DFT results

compound & space group & system & functional & result \\
\hline
ordered Rb2S0.5Se0.5 & P4/mmm & - & HSE & computed widest gap near the Fermi level 2.761 eV; computed gap between filled and empty levels 2.761 eV \\
SnSi3 & Pmmn & - & LAK & computed widest gap near the Fermi level 0.861 eV; computed gap between filled and empty levels 0.861 eV \\
Sr2ZrTiO6 & I4/m & Ti_Sr^×, 30 atoms per supercell & HSEsol & computed widest gap near the Fermi level 2.353 eV; computed gap between filled and empty levels 0.710 eV; net spin moment of the cell 2 μB; largest spin moment on one atom 0.915 μB \\
Cd2Zn2Se3Te & R3m & Cu_Cd (site 1 of 2), substituted fraction x = 1/8 & HSE & computed widest gap near the Fermi level 1.286 eV; computed gap between filled and empty levels 0.000 eV \\
Sr2PbO4-type cadmium stannate & - & Se_O (5-fold site), substituted fraction x = 1/16 & HSE & computed widest gap near the Fermi level 1.301 eV; computed gap between filled and empty levels 1.301 eV \\
AcAuAsH & P3m1 & V_Ac^×, 32 atoms per supercell & HSE & computed widest gap near the Fermi level 0.207 eV; computed gap between filled and empty levels 0.000 eV \\
Hf3GeO8 & P2/m & neutral O vacancy (site 4 of 4), 24-atom cell & MS-PBEl & computed widest gap near the Fermi level 2.125 eV; computed gap between filled and empty levels 0.331 eV \\
Ag2BiInS4 & Pmn21 & Cl_S (site 2 of 3), doped with 6.25% chlorine & HSE & computed widest gap near the Fermi level 1.032 eV; computed gap between filled and empty levels 0.000 eV \\